Simulation summary

VWPd [P4/nmm] / GAM (remark: doubtful: the cell and its end members may not have kept one structure) / enthalpy of mixing ΔH_mix from the P4/nmm end members V2Pd and W2Pd 50.77 meV atom⁻¹